Computed values

When Ga1 In2 Sb3 [#119] is calculated with PBEsol, the bulk modulus is 45 GPa.